Task: estimate the PBEsol on r2SCAN+rVV10 geometries result for a (111) slab in vacuum with 4 cation layers cut from bulk rhombohedral HfO<sub>2</sub> (space group R3) (indices referred to a 5.1 × 5.1 × 5.1 Å cell, clean surfaces, faces labeled by the as-cut polarization) (remark: not checked against measurements).
Answer: relative energy of the parent bulk polymorph, referenced to bulk monoclinic P21/c 192.5 meV per cation

Q: What does HSE06 on r2SCAN+rVV10 geometries give for a freestanding ZrO<sub>2</sub> membrane with (110) faces and 2 cation layers, derived from the tetragonal P42/nmc polymorph (indexing cell: 3.6 × 3.6 × 5.2 Å, surface substitution: O → 2 F, count on each face: 2 per 26 Å² cell) (remark: not checked against measurements)?
A: The relative energy of the parent bulk polymorph, referenced to bulk monoclinic P21/c is 95.3 meV per cation.

Q: What does LDA on r2SCAN+rVV10 geometries give for an isolated slab with 12 metal-atom layers built from bulk ferroelectric Pca21 Hf<sub>0.5</sub>Zr<sub>0.5</sub>O<sub>2</sub> in the (101) orientation (polar axis: c, ordering: alternate Hf and Zr planes, adsorbates: none) (remark: not checked against measurements)?
A: The relative energy of the parent bulk polymorph, referenced to bulk monoclinic P21/c is 43.3 meV per cation.